- C_i near the SiO2/4H-SiC(1-100) interface, a-SiO2, 1.2 Å from interface 2, bonding 1 C + 3 Si (charge +2) / 4 Si (charge -2): TASK (remark: one site in one model; includes a wider rearrangement of the stack; the defect moves or rebonds away from this site; the same calculation in HSE06 missed its lab check) E(-1/-2) − E_V in terms of the 4H-SiC valence band edge 2.85 eV